Computed values

LAK ΔSCF on r2SCAN geometries run on amorphous InGaZnO4 (cooled at 3 K/ps), O atom (neighbours Ga at 1.83 Å (which has 4 O), Ga at 1.85 Å (4 O), Zn at 1.97 Å (4 O)), defect-free, quenched sample 3 (remark: not checked against measurements; a learned potential made the glass) finished: core-level O 1s binding-energy shift (relative to its element's mean in the defect-free film) = 0.61 eV
HSE06 ΔSCF on r2SCAN+rVV10 geometries run on α-cristobalite SiO2(101) with 4.9 single silanols per nm², O atom (in Cl3H2HfO2Y; bonded to 2 H and Y) of the adsorbed product of the step Y-O-H* + HfCl4 → Y-O-HfCl3* + HCl (earlier: YCp3 binds at O-H and loses Cp as CpH, then H2O replaces the grafted group's Cp with OH, releasing CpH (twice)), coverage 0.61 per nm² (remark: not checked against measurements; one OH had gained or lost an atom beforehand, which the equation doesn't show; the product may have lower forms) finished: core-level O 1s binding-energy shift (relative to O bonded to 2 H in gaseous H2O) = -0.01 eV
r2SCAN ΔSCF run on monoclinic HfO2 [P21/c], Al on Hf's site next to Al on Hf's site, charge 0, atom: O with 1 O at 1.48 Å, 1 Al at 1.86 Å and 1 Hf at 2.36 Å, 1.9 Å from the defect (remark: such values missed their lab check) finished: core-level O 1s binding-energy shift (relative to the same site in the perfect crystal) = 1.97 eV, core-level O 1s binding-energy shift (relative to the mean over O's sites in the perfect crystal) = 2.21 eV, initial-state part of the O 1s shift (relative to the same site in the perfect crystal) = 1.80 eV, final-state (screening) part of the O 1s shift (relative to the same site in the perfect crystal) = 0.17 eV
PBEsol ΔSCF on r2SCAN+rVV10 geometries run on half-monolayer (2×1) phase of O in triply coordinated sites on Mo(110), O atom (bonded to C, and to 2 Mo of the surface) of intact adsorbed tricarbonyl(2,3-dimethylbutadiene)ruthenium, θ = 0.89 nm⁻² (remark: not checked against measurements; at best metastable, as a reacted form is lower) finished: core-level O 1s binding-energy shift (relative to O bonded to C in gaseous Ru(dmbd)(CO)3, after adding the adsorbate-free surface's work function) = -2.55 eV
LAK ΔSCF on r2SCAN geometries run on a-InGaZnO (In:Ga:Zn = 2:1:1), O atom (neighbours Ga at 1.83 Å (which has 4 O), Zn at 2.01 Å (4 O), In at 2.16 Å (6 O), In at 2.51 Å (6 O); 3.5 Å from the defect) at an O vacancy holding one H (charge -1; as H on metal; the missing O was bonded to 3 In and 1 Zn; nearest metals In at 2.0 Å, In at 2.1 Å, Zn at 2.3 Å, In at 2.5 Å and Zn at 3.3 Å) (remark: not checked against measurements; a learned potential made the glass; it may ionize in a larger cell; metals trap two of the electrons, and in HSE06 such forms are almost never as stable as charge +1; includes a lasting rearrangement of the glass; without the cell's charged background, about 0.2 eV higher per unit of positive charge) finished: core-level O 1s binding-energy shift (relative to its element's mean in the defect-free film) = 0.38 eV
r2SCAN ΔSCF run on amorphous HfO₂ film with TiN(001) top and bottom electrodes and 5.2 × 10¹⁴ cm⁻² of extra oxygen, O atom (bonded to 3 Hf at 2.05 to 2.09 Å; 4.1 Å into the amorphous HfO2 from the electrode's outer plane) in a stack (remark: atoms' shifts narrowly missed their lab check; one small model of the interface; the stack has a lower, rebuilt form; the shift's zero is unsure by a few tenths of an eV) finished: core-level O 1s binding-energy shift (relative to the mean line 3 to 5.5 Å from the metal in the amorphous HfO2) = -0.11 eV
HSE06 ΔSCF run on SiO₂ film on the Si(110) substrate, O atom (bonded to 2 Si at 1.59 to 1.72 Å with an angle of 130°; 2.3 Å from the defect's centre; 1.2 Å into the amorphous SiO2 from the interface) at interstitial H (charge -1; 0.1 Å into the Si from the interface) in a stack (remark: atoms' shifts narrowly missed their lab check; one small model of the interface) finished: core-level O 1s binding-energy shift (relative to the mean line inside the amorphous SiO2 without the defect) = -2.33 eV
r2SCAN ΔSCF run on wurtzite ZnO [P63mc], interstitial Zn, charge +2, atom: O with 5 Zn at 2.03 to 2.14 Å, 2.0 Å from the defect (remark: such values missed their lab check) finished: core-level O 1s binding-energy shift (relative to the perfect crystal) = 1.10 eV, initial-state part of the O 1s shift (relative to the perfect crystal) = 1.32 eV, final-state (screening) part of the O 1s shift (relative to the perfect crystal) = -0.22 eV